{"formula": "As5Te81Se14 glass", "xc": "r2SCAN+rVV10", "remark": "a learned potential made the glass", "mass density ρm [g/cm^3]": 5.558, "Young's modulus of elasticity [GPa]": 19.648, "mean coordination number ⟨r⟩": 2.321, "average distance between bonded atoms [Å]": 2.775, "per-atom formation energy [eV atom⁻¹]": 0.114}